Calculated properties

We ran PBEsol on Fe_Ca (site 1 of 2) in tricalcium divanadate (Ca3V2O8) in C2/m, No. 12 (substituted fraction x = 1/12) (remark: doubtful: the cell's symmetry or starting geometry may have kept it from a lower structure) and found that its substitution energy is 6.01 eV.
When Te_S (next to 2 Mo and 1 Ta) in Ta2NbMoS8 in Pmm2, No. 25 (substituted fraction x = 1/16) is calculated with HSE06+D3(BJ), the substitution energy is 1.02 eV.
When Se_S in 3R beta-CuCNS in R3m, No. 160 (substituted fraction x = 1/8) is calculated with HSE06, the substitution energy is 0.41 eV.
When Mg_Al in B2 IrAl (substituted fraction x = 1/16) is calculated with optB88-vdW (remark: doubtful: it includes the strain energy of another functional's geometry), the substitution energy is 0.31 eV.
We ran HSE06 on Cd_In (site 2 of 3) in In2GaAlSb4 in P-4m2, No. 115 (substituted fraction x = 1/8) (remark: doubtful: it includes the strain energy of another functional's geometry) and found that its substitution energy is 0.76 eV.
We ran r²SCAN on Sc_Y in CaYPd5Si2 in P4/mmm, No. 123 (substituted fraction x = 1/4) and found that its substitution energy is 0.71 eV.
When S_Te (site 1 of 2) in Cd5Se3Te2 in Cm, No. 8 (substituted fraction x = 1/6) is calculated with PBEsol, the substitution energy is -0.59 eV.
We ran MACE-MPA-0 (machine-learned potential) on Si substituting for Al in YGaAl2 in P4/mmm (1 in 16) and found that its substitution energy is 0.20 eV.
When Sn_Ti in NiAs-type titanium(II) selenide in P63/mmc, No. 194 (substituted fraction x = 1/18) is calculated with HSE06, the substitution energy is 4.16 eV.
We ran PBEsol on C_O (1-fold site) in tetragonal lead titanium oxide in P4mm, No. 99 (substituted fraction x = 1/18) and found that its substitution energy is 8.11 eV.
When Hf substituting for Y (8-fold site) in Y3TaO7 in Cmcm (1 in 12) is calculated with r²SCAN (remark: doubtful), the substitution energy is 2.71 eV.
We ran LDA on Li substituting for As (4-fold site) in Cd2GeAs4 in Pnma (1 in 16) (remark: doubtful: it includes the strain energy of another functional's geometry) and found that its substitution energy is 0.23 eV.